Calculated properties

formula & system & theory & remark & result \\
\hline
amorphous mixed oxide of indium, gallium and zinc in the atomic proportions 2:3:1 & In atom (with a share of the trapped electrons; neighbours O at 2.15, 2.20, 2.33 and 2.57 Å; nearest metal In at 2.88 Å; 3.06 Å from the defect) at interstitial H (charge -1; as a hydroxyl; nearest metals Ga at 2.4 Å, Ga at 2.8 Å, Zn at 2.8 Å, In at 2.9 Å and In at 3.1 Å) & HSE06 ΔSCF on r2SCAN geometries & not checked against measurements; a learned potential made the glass; it may ionize in a larger cell; metals trap two of the electrons, and in HSE06 such forms are almost never as stable as charge +1; includes a lasting rearrangement of the glass; without the cell's charged background, about 0.2 eV higher per unit of positive charge & core-level In 3d binding-energy shift (relative to its element's mean in the defect-free film) -0.72 eV \\
freestanding Hf$_{0.5}$Zr$_{0.5}$O$_2$ membrane with (111) faces and 6 cation layers, derived from the polar oIII polymorph (Pca2_1) & polar axis c, Hf and Zr in alternate planes, with 1 × (OH⁻ added on the positive face and H⁺ added on the negative face), doped with 2 Gd for Hf and 1 O vacancy per 45 Å² cell, dopants in the middle layers & r2SCAN+rVV10 & not checked against measurements; the doped film is only metastable & solution energy (taking up bixbyite Gd2O3 and giving off monoclinic HfO2) 0.241 eV per Gd \\
amorphous mixed oxide of indium, gallium and zinc in the atomic proportions 1:4:1 & O atom (bonded to 3 Ga; 3.10 Å from the defect) (the higher in coupling of 2 such) at interstitial H (charge -1; as H on metal; nearest metals Ga at 1.7 Å, Ga at 1.8 Å, Ga at 2.6 Å, Zn at 2.7 Å and In at 3.1 Å) & LAK on r2SCAN geometries & such values missed their lab check; a learned potential made the glass; usually not the lowest form at this charge & quadrupole coupling C_Q of ¹⁷O 5.67 MHz \\
Al(CH3CH(CH2)CH3)3 adsorbed on Al/Sc-terminated Al3Sc(111) precovered with 2.0 (MeCp) per nm² & 2.03 nm² cell & optB88-vdW//rev-vdW-DF2 & the same calculation in rev-vdW-DF2 missed its lab check on clean surfaces; it binds differently on the clean surface & change in adsorption energy from the clean surface (positive if weaker) 0.03 eV \\